compound  case  functional  remark  C 1s core-level binding energy (CLBE, from the surface's pre-adsorption vacuum level, aligned to one measured peak) [eV]
α-cristobalite SiO2(101) with 4.9 Q³ silanols/nm²  C atom (in a molecule with no bond to the surface; bonded to 2 H, N and C; one of 2 alike) of intact adsorbed SiMe3(NEt2), surface coverage 0.61 nm⁻²  HSE06 ΔSCF on r2SCAN+rVV10 geometries  its lab check passed, but had no case like this  291.11